Computed values

With r2SCAN on HSE06 geometries, we obtain for a gold-for-gallium substitution (Au_{Ga}) in IGZO in #10 (Ga and Zn ordered in rows, charge +1, spin 1/2, about Cs symmetry, nucleus: Ga with 5 O at 1.89 to 2.10 Å, 2.1 Å from the atom with the most spin) (remark: the isotropic part lacks core polarization; in a test radical the isotropic part was over 25% off the all-electron value) a Fermi contact term for ⁶⁹Ga of -42.3 MHz and a Ga-69 dipolar hyperfine constant A_dip (A∥ = A_iso + 2A_dip) of -0.57 MHz.
With RPBE, we obtain for CO adsorbed on the clean Ru(0001) surface (associative (non-dissociative) adsorption at 0.99 nm⁻²) (remark: the same calculation in r2SCAN+rVV10 missed its lab check) an adsorption energy, negative when adsorption is favourable of -1.68 eV.
With PBEsol ΔSCF on r2SCAN+rVV10 geometries, we obtain for an O atom (in C2H6InO3; bonded to C, O and In) of the adsorbed product of the step O-InMe2* + O3 → O-InMe(OOOMe)* (earlier: InMe3 binds at O-H and loses Me as CH4) on α-cristobalite SiO₂(101) surface with 4.9 single silanol groups per nm² (0.61 nm⁻² coverage) (remark: its lab check passed, but had no case like this; the product may have lower forms) an O 1s core ionization energy (relative to the vacuum level of the surface with no adsorbate, calibrated using one experimental peak) of 539.54 eV and an O 1s core-level shift with respect to the substrate line of 1.60 eV.